Calculated properties

HISS run on Ac2SiBr2 (space group #164), ultrathin sheet, 1 layer finished: computed minimum direct band gap = 1.074 eV
HSE12s run on L-Mg2NF (001) surface, 10.0 Å film finished: computed minimum direct band gap = 3.328 eV
HSE06 run on beryllium diphosphide (001) surface (space group #14), 10.3 Å film finished: computed minimum direct band gap = 0.912 eV
sX-LDA run on ordered MgS0.2Se0.8 (010) surface (space group #71), 5.4 Å film finished: computed minimum direct band gap = 2.854 eV
optB86b-vdW run on CsNaPH (11-20) surface (space group #156), 10.2 Å film finished: computed minimum direct band gap = 0.889 eV
r²SCAN run on RbHgF2Br (110) surface (space group #11), 7.8 Å film finished: computed minimum direct band gap = 3.025 eV
HSE06 run on Ge6SiC (space group Cm), (010) surface, 7.5 Å film finished: computed minimum direct band gap = 0.627 eV
HISS+SOC run on LaInO3 (space group P21/m) finished: computed minimum direct band gap = 5.031 eV
HISS run on AgCdInS3 (010) surface (space group #8), 4.1 Å film finished: computed minimum direct band gap = 3.058 eV
HSE06+D3(BJ) run on palladium(IV) fluoride (space group #64), ultrathin sheet, 2 layers (remark: doubtful) finished: computed minimum direct band gap = 0.857 eV
HSE12 run on hafnium dioxide (space group #31) finished: computed minimum direct band gap = 6.284 eV [experiment: HfO2 (phase not stated): smallest direct gap = 5.9 eV]
HSE03 run on cesium tetrafluoroantimonate (100) surface (space group #5), 7.5 Å film finished: computed minimum direct band gap = 5.520 eV
HISS run on CdSnZnO3 (space group #11) finished: computed minimum direct band gap = 3.035 eV, directional harmonic mean hole mass ⟨1/mh*⟩⁻¹ = 1.206 mₑ
HLE16 run on SbS2 (space group #12), ultrathin sheet, 1 layer finished: computed minimum direct band gap = 2.603 eV
HSE06 run on TlGeI3 (010) surface (space group #62), 4.3 Å film finished: computed minimum direct band gap = 3.424 eV
HSE06 run on calcium metavanadate (001) surface (space group #15), 5.6 Å film finished: computed minimum direct band gap = 4.533 eV
r²SCAN run on Ga3PAs2 (space group C2221) finished: computed minimum direct band gap = 1.411 eV
LDA run on CaBi2O4 (space group #43) finished: computed minimum direct band gap = 1.506 eV
LDA run on ZrSnO4 (space group C2/c), (110) surface, 9.2 Å film finished: computed minimum direct band gap = 2.688 eV
HSE06 run on TlPtAsO6 (11-20) surface (space group #149), 10.2 Å film finished: computed minimum direct band gap = 1.594 eV
HISS run on TiSn2Pt2Se10 (space group C2/m) finished: computed minimum direct band gap = 1.020 eV
HSE06 run on NaMg2AlSe4 (100) surface (space group #121), 12.6 Å film finished: computed minimum direct band gap = 2.559 eV
TASK run on At2Br (space group #5), ultrathin sheet, 1 layer finished: computed minimum direct band gap = 1.595 eV
PBEsol run on ordered In0.5Al0.5Sb (11-20) surface (space group #160), 4.5 Å film finished: computed minimum direct band gap = 1.348 eV